## rhombohedral Li3Rh3O8 [No. 166]
DFT (r2SCAN) results
remark: the magnetic order is undecided
largest local moment: 0.63 μ_B
magnetization: 0.00 T
modulus of the electron spin polarization P(E_F): 0.0 %
E(lowest non-FM order) − E(FM): -3 meV per magnetic atom

## YCr3B4S12 [R32]
DFT-PBE results
largest local moment: 2.52 μ_B
magnetization: 0.00 T
E(lowest non-FM order) − E(FM): -10 meV per magnetic atom

## LaVO2N [P212121]
DFT (r2SCAN) results
largest local moment: 0.73 μ_B
magnetization: 0.00 T
E(lowest non-FM order) − E(FM): -36 meV per magnetic atom

## NaVMoCl6 [P312]
r2SCAN+U+rVV10 results
largest local moment: 2.41 μ_B
magnetization: 0.00 T

## orthorhombic BaCoF4 [No. 36]
DFT-PBE results
largest local moment: 2.50 μ_B
magnetization: 0.00 T
E(lowest non-FM order) − E(FM): -53 meV per magnetic atom
experiment: ordered moment 3.4 μB (for Co, 4.7 K)

## rhombohedral Co3FeSe4S4 [No. 146]
DFT (r2SCAN) results
largest local moment: 1.10 μ_B
magnetization: 0.19 T
modulus of the electron spin polarization P(E_F): 100 %
E(lowest non-FM order) − E(FM): 78 meV per magnetic atom

## rhombohedral Cr2S3
DFT (r2SCAN) results
largest local moment: 2.65 μ_B
magnetization: 0.00 T
E(lowest non-FM order) − E(FM): -19 meV per magnetic atom
experiment: ordered moment 1.82 μB (β, for Cr, 4.2 K, Cr III site)

## hexagonal LaNi3Rh2 [No. 191]
DFT (r2SCAN) results
largest local moment: 0.71 μ_B
magnetization: 0.37 T
modulus of the electron spin polarization P(E_F): 40 %
E(lowest non-FM order) − E(FM): 21 meV per magnetic atom

## monoclinic LiMnSi2O6 [No. 14]
r2SCAN+U results
largest local moment: 3.30 μ_B
magnetization: 0.00 T
E(lowest non-FM order) − E(FM): -1 meV per magnetic atom

## rhombohedral FeNF3 [No. 166]
r2SCAN+U results
largest local moment: 4.10 μ_B
magnetization: 0.00 T
E(lowest non-FM order) − E(FM): -84 meV per magnetic atom

## orthorhombic LaGdNiAu [No. 38]
DFT (r2SCAN) results
largest local moment: 7.19 μ_B
magnetization: 0.93 T
modulus of the electron spin polarization P(E_F): 8 %
E(lowest non-FM order) − E(FM): 12 meV per magnetic atom

## LiGd2MoO6 [P-1]
DFT (r2SCAN) results
largest local moment: 6.84 μ_B
magnetization: 0.00 T
E(lowest non-FM order) − E(FM): -4 meV per magnetic atom